First-principles data

compound & symmetry & system & theory & result \\
\hline
Al₅C₃N & P6₃mc & Tb(Al), 2a site (0, 0, 0.19), most favorable growth conditions for the defect & r2SCAN with HSE06 band edges & midgap formation energy 1.18 eV \\
SnGe3O8 & Immm & (011) surface, ending in 2 O over 2 Ge, from the bulk band edges & r²SCAN & ionization potential 8.48 eV \\
chalcopyrite-type ZnGeP₂ & - & P(Ge) & r2SCAN with HSE06 band edges & zero-phonon energy for hole capture at a centre of charge 0 1.49 eV; relaxation energy E_rel (hole capture, initial charge 0) 0.32 eV; average vibrational quantum for hole capture by a center of charge 0 32 meV; lower-bound Huang-Rhys factor for capture of a hole by the defect with charge 0 10.2; classical barrier for nonradiative hole capture in charge state 0 1.07 eV; peak photon energy emitted if hole capture by the 0 charge state is radiative 1.17 eV \\
ZnFeSnO4 & Imma & (011) surface, ending in half a plane of Sn over Zn & r²SCAN & surface energy 0.49 J m-2 \\